Simulation summary

| Compound | Symmetry | Case | Functional | Remark | Result |
|---|---|---|---|---|---|
| monoclinic hafnium oxide | - | H–N defect pair (H_i–N_i), net spin 1 μB at charge +1 and 0 μB at charge 0, in a metastable form at charge +1 | HISS | one charge is never the lowest (negative U); such barriers missed their lab check, and real ones can be far lower | Marcus capture barrier (electron capture at charge +1) 1.13 eV |
| diamond cubic Si | Fd-3m | B on Si's site next to interstitial Ni, net spin 1 μB at charge 0 and 0 μB at charge -1 | DD-r2SCAN | such barriers missed their lab check, and real ones can be far lower | Marcus capture barrier (hole capture at charge -1) 0.14 eV |
| wurtzite gallium nitride | P63mc, No. 186 | Si atom occupying a N lattice site, net spin 1 μB at charge +2 and 2 μB at charge +1, in a metastable form at charge +2 | DD-r2SCAN | one charge is never the lowest (negative U); the same atoms are lower as another defect; the carrier changes its orbital on the way; such barriers missed their lab check, and real ones can be far lower | Marcus capture barrier (hole capture at charge +1) 0.01 eV |
| 4H-silicon carbide | - | Rh in an interstitial position, net spin 2 μB at charge +1 and 1 μB at charge 0, in a metastable form at charge +1 | HSE | the carrier changes its orbital on the way; such barriers missed their lab check, and real ones can be far lower | Marcus capture barrier (hole capture at charge 0) 0.03 eV |
| β-gallium oxide | - | missing Ga atom, on the Ga site with 4 O neighbours at a mean 1.84 Å, net spin 2 μB at charge -1 and 1 μB at charge -2, in a metastable form at charge -2 | HISS | one charge is never the lowest (negative U); such barriers missed their lab check, and real ones can be far lower | Marcus capture barrier (electron capture at charge -1) 0.20 eV |
| beta-silicon nitride | - | H in an interstitial position, net spin 1 μB at charge 0 and 0 μB at charge -1, in a metastable form at charge 0 | r²SCAN | one charge is never the lowest (negative U); from an extrapolated curve; such barriers missed their lab check, and real ones can be far lower | Marcus capture barrier (electron capture at charge 0) 0.77 eV; classical capture barrier from the configuration-coordinate curves (hole capture at charge -1) 0.00 eV; Marcus capture barrier (hole capture at charge -1) 0.00 eV |